Calculated properties

compound & system & functional & remark & energy of segregation from the same kind of site in bulk NiAl to the most stable site (negative if bound) [eV] \\
\hline
interstitial C at the Σ5(210)[001] STGB in CsCl-type NiAl & solute coverage 1.36 atoms/nm² & PBEsol & not checked against measurements & -1.86 \\